Calculated properties

| formula | space group | system | method | result |
|---|---|---|---|---|
| VCuAl(001) slab | P4/nmm | 8.4 Å film | PET-OMAD-S (machine-learned potential) | surface energy σ 1.73 J m-2 |
| Ti3V2C5(010) slab | C2/m | 4.2 Å film | r2SCAN | work function Φ 3.74 eV |
| Fe8Zn | I4/mmm | neutral Zn_Fe (14-fold site), 27-atom cell, Zn-rich | r2SCAN | E_f 0.12 eV |
| matlockite-type CaFCl | - | neutral V_Cl, 48-atom cell | r2SCAN | calculated largest eigenvalue gap in the neighborhood of the Fermi level 4.665 eV; calculated highest occupied to lowest unoccupied eigenvalue gap 1.060 eV |
| La2Ir2Pt2P3 | I-4m2 | - | PBEsol | ΔEf -1.18 eV per atom |
| In3Ga2PSb4(11-20) slab | R3m | 4.4 Å film | HSE06 | electron affinity (EA) 3.59 eV |
| Cu4Hg2Si2S4TeSe3 | P1 | - | PBEsol | volume per atom 20.9 Å³/atom |
| Zr6InC | R-3 | - | r2SCAN | DOS within ~0.2 eV of EF 0.904 states/eV per atom |
| PdSnS4 | P2/m | 2D sheet, 1 layer | LDA | ionization potential (IP) 6.38 eV |
| Ca5Ir3O12 | P-62m | - | mBEEF | DOS within ~0.4 eV of EF 0.511 states/eV per atom |
| Pd3AgS4 | P42/m | Se substituting for S, 1 in 16 | r2SCAN | calculated highest occupied to lowest unoccupied eigenvalue gap 0.000 eV |
| RbFeGaF6 | P312 | neutral Rb_i, 27-atom cell, from the pure elements | r2SCAN | E_f 0.19 eV |